Within r²SCAN+SOC, Cu3MoO3F3 [R3] is found to have a valence-band spin-splitting energy of 86 meV and a CB spin splitting of 0.00 meV.
Within r²SCAN+SOC, walstromite (Ca2BaSi3O9) is found to have a valence-band spin-splitting energy of 0.00 meV, a k-linear spin-splitting coefficient of the valence band of 0.00 eV Å, a CB spin splitting of 0.00 meV and a spin-splitting parameter α of the conduction band of 0.00 eV Å.
Ba4SiP4 [P42/nmc] was studied in r²SCAN+SOC, where its valence-band spin-splitting energy equals 0.00 meV, its k-linear spin-splitting coefficient of the valence band equals 0.00 eV Å, its CB spin splitting equals 0.00 meV and its spin-splitting parameter α of the conduction band equals 0.00 eV Å.
triclinic NiP2O7 [P-1] was studied in r²SCAN+SOC, where its valence-band spin-splitting energy equals 0.00 meV, its k-linear spin-splitting coefficient of the valence band equals 0.00 eV Å, its CB spin splitting equals 0.00 meV and its spin-splitting parameter α of the conduction band equals 0.00 eV Å.
α-Pb3V2O8 [C2] was studied in r²SCAN+SOC, where its valence-band spin-splitting energy equals 0.00 meV, its k-linear spin-splitting coefficient of the valence band equals 0.10 eV Å, its CB spin splitting equals 100 meV and its spin-splitting parameter α of the conduction band equals 0.44 eV Å.
monoclinic MgCa3Si2O8 [P2_1/c] was studied in r²SCAN+SOC, where its valence-band spin-splitting energy equals 0.00 meV, its k-linear spin-splitting coefficient of the valence band equals 0.00 eV Å, its CB spin splitting equals 0.00 meV and its spin-splitting parameter α of the conduction band equals 0.00 eV Å.
tetragonal HgNa2O2 [I4/mmm] was studied in r²SCAN+SOC, where its valence-band spin-splitting energy equals 0.00 meV, its k-linear spin-splitting coefficient of the valence band equals 0.00 eV Å, its CB spin splitting equals 0.00 meV and its spin-splitting parameter α of the conduction band equals 0.00 eV Å.
orthorhombic Tl4RbBr5 [Immm] was studied in r²SCAN+SOC, where its valence-band spin-splitting energy equals 0.00 meV, its k-linear spin-splitting coefficient of the valence band equals 0.00 eV Å, its CB spin splitting equals 0.00 meV and its spin-splitting parameter α of the conduction band equals 0.00 eV Å.
Within r²SCAN+SOC, tetragonal KFr4F5 [I4/m] is found to have a valence-band spin-splitting energy of 0.00 meV, a k-linear spin-splitting coefficient of the valence band of 0.00 eV Å, a CB spin splitting of 0.00 meV and a spin-splitting parameter α of the conduction band of 0.00 eV Å.
C13H15N3S [Cc] was studied in r²SCAN+SOC, where its valence-band spin-splitting energy equals 1 meV and its CB spin splitting equals 0.00 meV.
SrV2TeO8 [C2/m] was studied in r²SCAN+SOC, where its valence-band spin-splitting energy equals 0.00 meV, its k-linear spin-splitting coefficient of the valence band equals 0.00 eV Å, its CB spin splitting equals 0.00 meV and its spin-splitting parameter α of the conduction band equals 0.00 eV Å.
Within r²SCAN+SOC, monoclinic C13H8Cu2N2O5 [C2/c] is found to have a valence-band spin-splitting energy of 0.00 meV, a k-linear spin-splitting coefficient of the valence band of 0.00 eV Å, a CB spin splitting of 0.00 meV and a spin-splitting parameter α of the conduction band of 0.00 eV Å.
Within r²SCAN+SOC, monoclinic FrNH2 [P2_1/m] is found to have a valence-band spin-splitting energy of 0.00 meV, a k-linear spin-splitting coefficient of the valence band of 0.00 eV Å, a CB spin splitting of 0.00 meV and a spin-splitting parameter α of the conduction band of 0.00 eV Å.
Ga4SnS7 [Pc] was studied in r²SCAN+SOC, where its valence-band spin-splitting energy equals 0.00 meV and its CB spin splitting equals 0.00 meV.
Within r²SCAN+SOC, monoclinic ZrCaLi2S4 [P2/m] is found to have a valence-band spin-splitting energy of 0.00 meV, a k-linear spin-splitting coefficient of the valence band of 0.00 eV Å, a CB spin splitting of 0.00 meV and a spin-splitting parameter α of the conduction band of 0.00 eV Å.
Within r²SCAN+SOC, RbCu2TaTe4 [Ama2] is found to have a valence-band spin-splitting energy of 10 meV, a k-linear spin-splitting coefficient of the valence band of 0.32 eV Å, a CB spin splitting of 70 meV and a spin-splitting parameter α of the conduction band of 0.33 eV Å.